First-principles data

[optB88-vdW] HfNI, isolated sheet: valence band maximum below the vacuum level = 5.3 eV
[PBEsol] MnBi₂S₄, isolated sheet: valence band maximum below the vacuum level = 5.5 eV
[HSE06] ZrSSe, isolated sheet: valence band maximum below the vacuum level = 6.4 eV
[r2SCAN] AsSbSe₂Te, isolated sheet (remark: doubtful): valence band maximum below the vacuum level = 5.7 eV
[PBEsol] InAlO₃, isolated sheet, on the lattice of GaAlO3 (remark: doubtful): valence band maximum below the vacuum level = 8.5 eV
[PBE] HfZrS4, sheet, +2.4% uniaxial strain along a shortest lattice vector: valence band maximum below the vacuum level = 6.5 eV
[HSEsol] HfPtSe₄, isolated sheet: valence band maximum below the vacuum level = 6.1 eV
[HSE06@PBE] InSbSTe2, sheet (remark: doubtful): valence band maximum below the vacuum level = 4.8 eV
[RPBE] GeTe, isolated sheet, +3% biaxial strain in its plane: valence band maximum below the vacuum level = 4.6 eV
[PBEsol] GaTe, isolated sheet, +4% uniaxial strain in its plane, at right angles to a shortest lattice vector: valence band maximum below the vacuum level = 5.2 eV
[PBEsol] PbO, isolated sheet, +3% biaxial strain in its plane: valence band maximum below the vacuum level = 4.5 eV
[PBE] In3GaSe3S, sheet, +1.2% biaxial strain in its plane (remark: doubtful): valence band maximum below the vacuum level = 5.9 eV
[LDA] WS₂, isolated sheet: valence band maximum below the vacuum level = 5.9 eV
[LDA] As₂Se₃, isolated sheet, +1.2% uniaxial strain along a shortest lattice vector: valence band maximum below the vacuum level = 5.3 eV
[PBEsol] CrFeBr₆, isolated sheet, -1.6% biaxial strain in its plane (remark: not the ground state): valence band maximum below the vacuum level = 6.2 eV
[SCAN] GeSn₃O₄, isolated sheet (remark: doubtful): valence band maximum below the vacuum level = 5.6 eV
[PBE] BN, isolated sheet, -2.4% uniaxial strain along a shortest lattice vector: valence band maximum below the vacuum level = 5.8 eV
[HSE06@PBE] GeSe, isolated sheet: valence band maximum below the vacuum level = 4.4 eV
[AM05] ScSbSe3, sheet: valence band maximum below the vacuum level = 5.5 eV
[LDA] ZrAsBr, sheet, +2.4% uniaxial strain in its plane, at right angles to a shortest lattice vector (remark: doubtful): valence band maximum below the vacuum level = 5.3 eV
[LDA] BiSbTe₃, isolated sheet, +0.5% biaxial strain in its plane: valence band maximum below the vacuum level = 5.3 eV
[HSE06+D4] Bi2Te3, sheet: valence band maximum below the vacuum level = 5.8 eV
[PBE] Ga₆Te₃Se₂S, isolated sheet (remark: doubtful): valence band maximum below the vacuum level = 5.5 eV
[PBE] W₂S₃Se, isolated sheet (remark: doubtful): valence band maximum below the vacuum level = 5.7 eV
[SCAN] CdI₂, isolated sheet: valence band maximum below the vacuum level = 6.7 eV
[optB88-vdW] WMoSe4, sheet, on the lattice of WMoS4: valence band maximum below the vacuum level = 5.2 eV
[HSEsol] TiS₃, isolated sheet: valence band maximum below the vacuum level = 5.8 eV
[PBE] SnO, isolated sheet: valence band maximum below the vacuum level = 5.4 eV
[PBEsol+SOC] HfTiS₂Se₂, isolated sheet, +2.4% uniaxial strain along a shortest lattice vector, other dimensions held: valence band maximum below the vacuum level = 5.5 eV
[PBEsol] RuNiCl₆, isolated sheet: valence band maximum below the vacuum level = 6.3 eV
[PBEsol] CsF, isolated sheet, on the lattice of TlF: valence band maximum below the vacuum level = 4.2 eV
[PBE] InS, isolated sheet, +6% biaxial strain in its plane: valence band maximum below the vacuum level = 6.1 eV